DFT (r2SCAN) gives InAgCa (space group Imm2) an elastic constant C11 of 98.3 GPa, an elastic constant C12 of 24.2 GPa, an elastic constant C13 of 49.9 GPa, an elastic constant C22 of 77.2 GPa, an elastic constant C23 of 33.8 GPa and an elastic constant C33 of 81.0 GPa.
DFT (r2SCAN) gives Au2CuSi (space group Imm2) an elastic constant C44 of 30.2 GPa, an elastic constant C55 of 20.5 GPa and an elastic constant C66 of 20.5 GPa.
DFT (r2SCAN) predicts that Al2Ge2O7 (space group C2/m) has an elastic constant C44 of 89.3 GPa, an elastic constant C55 of 73.5 GPa, an elastic constant C66 of 85.1 GPa, an elastic constant C15 of 40.0 GPa, an elastic constant C25 of -8.4 GPa and an elastic constant C35 of -26.4 GPa.
DFT (r2SCAN) gives Sc2PtSi (space group Amm2) an elastic constant C44 of 41.7 GPa, an elastic constant C55 of 83.0 GPa and an elastic constant C66 of 84.3 GPa.
r2SCAN+U+rVV10 gives Co2NiO6 (space group Cmce) (remark: elastically unstable) an elastic constant C44 of -6.7 GPa, an elastic constant C55 of 21.0 GPa and an elastic constant C66 of 133 GPa.
DFT (r2SCAN) gives NiCo9W2 (space group P4/mmm) an elastic constant C11 of 367 GPa, an elastic constant C12 of 196 GPa, an elastic constant C13 of 210 GPa, an elastic constant C33 of 362 GPa, an elastic constant C44 of 183 GPa and an elastic constant C66 of 170 GPa.
r2SCAN+rVV10 gives ZnAg2GeTe4 (space group I-4) an elastic constant C11 of 64.3 GPa, an elastic constant C12 of 41.5 GPa, an elastic constant C13 of 42.4 GPa, an elastic constant C33 of 58.9 GPa, an elastic constant C44 of 22.7 GPa and an elastic constant C66 of 23.5 GPa.
DFT (r2SCAN) predicts that PtPd2Mg (space group P4/mmm) has an elastic constant C11 of 201 GPa, an elastic constant C12 of 131 GPa, an elastic constant C13 of 149 GPa, an elastic constant C33 of 203 GPa, an elastic constant C44 of 75.2 GPa and an elastic constant C66 of 62.6 GPa.
DFT (r2SCAN) gives AlCa3 (space group Pnma) an elastic constant C11 of 45.8 GPa, an elastic constant C12 of 19.1 GPa, an elastic constant C13 of 22.9 GPa, an elastic constant C22 of 49.4 GPa, an elastic constant C23 of 14.7 GPa and an elastic constant C33 of 26.4 GPa.
DFT (r2SCAN) predicts that Pt3Te2 (space group C2/c) has an elastic constant C46 of -11.6 GPa.
r2SCAN+U gives WNiHoNaO6 (space group P21) an elastic constant C11 of 244 GPa, an elastic constant C12 of 115 GPa, an elastic constant C13 of 98.2 GPa, an elastic constant C22 of 254 GPa, an elastic constant C23 of 104 GPa and an elastic constant C33 of 242 GPa.
DFT (r2SCAN) predicts that L21 AlNbNi2 has an elastic constant C11 of 242 GPa, an elastic constant C12 of 178 GPa and an elastic constant C44 of 93.3 GPa.
r2SCAN+rVV10 gives C6H5BKN3 (space group P-1) an elastic constant C11 of 18.6 GPa, an elastic constant C12 of 7.1 GPa, an elastic constant C13 of 3.7 GPa, an elastic constant C22 of 29.9 GPa, an elastic constant C23 of 6.4 GPa and an elastic constant C33 of 16.4 GPa.
DFT (r2SCAN) gives NiCaGeSi2 (space group I4mm) an elastic constant C11 of 151 GPa, an elastic constant C12 of 66.5 GPa, an elastic constant C13 of 68.3 GPa, an elastic constant C33 of 178 GPa, an elastic constant C44 of 61.6 GPa and an elastic constant C66 of 49.3 GPa.
DFT (r2SCAN) gives Mg5Rh2 (space group P63/mmc) an elastic constant C11 of 114 GPa, an elastic constant C12 of 56.9 GPa, an elastic constant C13 of 54.7 GPa, an elastic constant C33 of 130 GPa and an elastic constant C44 of 40.0 GPa.
DFT (r2SCAN) predicts that GaLi5S4 (space group P21/m) has an elastic constant C11 of 66.7 GPa, an elastic constant C12 of 14.2 GPa, an elastic constant C13 of 13.5 GPa, an elastic constant C22 of 72.0 GPa, an elastic constant C23 of 31.1 GPa and an elastic constant C33 of 66.9 GPa.